Computed values

Formula & Space group & Functional & Result \\
\hline
EuO$_{12}$P$_4$Rb$_2$ & #82 & HSE06 & computed smallest direct band-gap energy E$_g$,dir 2.89 eV \\
Mo$_2$NiP$_3$ & #12 & r2SCAN & shear modulus 106 GPa; modulus of elasticity in tension 270 GPa; transverse contraction ratio 0.27; crystallographic density D$_x$ 6.79 g/cc; bulk modulus under hydrostatic loading 197 GPa; A^U 0.60 \\
DyPmS$_4$Tl$_2$ & #10 & r2SCAN+rVV10 & E(VB) − E(VB−1) 0.73 eV \\
Ru$_5$SiTa$_2$ & #55 & r2SCAN & formation energy from the elements -0.51 eV atom⁻¹ \\
Ga$_2$I$_3$In & #139 & r2SCAN+rVV10 & E(VB) − E(VB−1) 0.75 eV \\
Ca$_2$GeSe$_4$ & #4 & r2SCAN+rVV10 & nearest-neighbour bond length d(Ge–Se) 2.34 Å; nearest-neighbour bond length d(Ca–Se) 2.98 Å \\
CoAlTeO6 & C2/c & r2SCAN+U & antiferromagnetic transition temperature 80 K; mean-field ordering temperature 104 K; θ$_{CW}$ -77 K; magnon bandwidth 15 meV; spin-wave velocity v$_{sw}$ (maximum) 9.8 km/s; min. magnon speed 2.5 km/s \\
WMo3Te4Se4 & P3m1 & r2SCAN+rVV10 & in-plane (ab) hole effective mass 0.60 m0 \\
PdPuCl6 & C2/m & r2SCAN+rVV10 & electron DOS mass m$_{de}$ 15 m0; N$_c$ at 300 K 1.4e+21 cm⁻³; separation between the lowest conduction band and the next one of the same spin 0.04 eV; m$_h$* 2.3 m0; m$_{dh}$* 9.7 m0; effective density of states in the valence band at 300 K 7.6e+20 cm⁻³ \\
AgAu$_3$Sn & #63 & r2SCAN & real dielectric function ε$_1$(633 nm) -17; imaginary permittivity ε″ at 633 nm 20 \\
AuIn$_5$Sr$_2$ & #63 & r2SCAN & interband part of Im ε(ω) at a photon energy of 3 eV 13; interband part of Im ε(ω) at a photon energy of 5 eV 3.4 \\
Pd$_2$ScZr & #123 & r2SCAN & real dielectric function ε$_1$(633 nm) -8.7; imaginary permittivity ε″ at 633 nm 7.7 \\
Ge$_4$Hf$_2$Zn & #63 & r2SCAN & cell volume per atom 17.3 Å³/atom \\
AsFeHf & #129 & r2SCAN & number of electrons in occupied 4p states per As atom 3.8; centroid of the occupied As 4p PDOS (E$_F$ = 0) -5.16 eV \\
BiGd$_3$O$_{14}$Sn$_4$ & #166 & r2SCAN & ⟨q$_{Bader}$⟩(Gd) 2.21 e; ⟨q$_{Bader}$⟩(Bi) 1.99 e; ⟨q$_{Bader}$⟩(Sn) 2.58 e; ⟨q$_{Bader}$⟩(O) -1.35 e \\
F$_7$IrPb & #2 & r2SCAN+rVV10 & computed smallest direct band-gap energy E$_g$,dir 0.47 eV; computed band-gap energy (incl. SOC) 0.55 eV \\
Rb3Na2NpF9 & P-3m1 & r2SCAN & energy above the hull (EAH) 47 meV/atom; cohesive energy of the solid 4.42 eV atom⁻¹; crystallographic density D$_x$ 4.39 g/cc \\
NaCa2RuO6 & P21/c & r2SCAN & nearest-neighbour bond length d(Ru–O) 1.87 Å; nearest-neighbour bond length d(Na–O) 2.26 Å; nearest-neighbour bond length d(Ca–O) 2.30 Å \\
Mn$_6$Mo$_2$P$_3$ & #59 & r2SCAN & ⟨q$_{Bader}$⟩(Mo) 0.60 e; ⟨q$_{Bader}$⟩(Mn) 0.42 e; ⟨q$_{Bader}$⟩(P) -1.24 e \\
IrPdY$_2$ & #123 & r2SCAN & nearest-neighbour bond length d(Y–Ir) 2.96 Å; nearest-neighbour bond length d(Y–Pd) 3.04 Å \\
KBeInF4 & P21/m & r2SCAN+rVV10 & electron DOS mass m$_{de}$ 1.7 m0; N$_c$ at 300 K 5.5e+19 cm⁻³; energy of the next conduction band above the lowest one 0.90 eV; m$_h$* 0.35 m0; m$_{dh}$* 1.7 m0; effective density of states in the valence band at 300 K 5.6e+19 cm⁻³ \\
AgInTe$_3$Ti & #11 & r2SCAN+rVV10 & centroid of the occupied Ti 3d PDOS (E$_F$ = 0) -2.48 eV; number of electrons in occupied 5s states per Te atom 1.8; centroid of the occupied Te 5s PDOS (E$_F$ = 0) -11.71 eV; number of electrons in occupied 5p states per Te atom 4.4; centroid of the occupied Te 5p PDOS (E$_F$ = 0) -3.21 eV \\
NaLi3Nb4O12 & Im-3 & r2SCAN shifted to the HSE06 gap & long-wavelength index of refraction 2.29; optical dielectric constant 5.22; 589 nm refractive index 2.39; Abbe's number 16; photon energy at which the direct absorption coefficient reaches 1 μm⁻¹ 3.91 eV; computed onset–gap separation (E$_{onset}$ − E$_{gap}$) 0.10 eV \\
AlGe$_4$La$_2$Ni$_3$ & #115 & r2SCAN & number of electrons in occupied 5d states per La atom 2.3; centroid of the occupied La 5d PDOS (E$_F$ = 0) -2.87 eV; number of electrons in occupied 4f states per La atom 0.2; centroid of the occupied La 4f PDOS (E$_F$ = 0) -1.84 eV; number of electrons in occupied 3d states per Ni atom 8.9; centroid of the occupied Ni 3d PDOS (E$_F$ = 0) -1.98 eV \\